DFT results

PBEsol run on Co8RuIr [P3m1] finished: calculated band gap = 0.00 eV
HSE06 run on Ta2Re7 [P-3m1, No. 164] finished: calculated band gap = 0.00 eV
r2SCAN+D3(BJ) run on ClBr [P2_1/c, No. 14] finished: calculated band gap = 1.51 eV
vdW-DF2 run on ScNiTiSi2 [C2/m] finished: calculated band gap = 0.00 eV
r²SCAN run on TaNiPt [C2/m], at 4.5 GPa finished: calculated band gap = 0.00 eV
mBEEF run on FeTi2Si2 [C2/m, No. 12] finished: calculated band gap = 0.00 eV
HSE12 run on Rh8Ge [I4/mmm] finished: calculated band gap = 0.00 eV
optPBE-vdW run on Fe2CoGe [P4/mmm] finished: calculated band gap = 0.00 eV
HSE06 run on BaLaS2F [P4/nmm, No. 129] finished: calculated band gap = 1.35 eV
GW (G₀W₀@HSE06) run on Ag2HfTeO6 [Fm-3m, No. 225] finished: calculated band gap = 3.63 eV
HSE06 run on Sn2SiC [R3m] finished: calculated band gap = 0.00 eV
HSE06 run on inverse Heusler Mn2CoAl [F-43m, No. 216] (remark: doubtful) finished: calculated band gap = 0.00 eV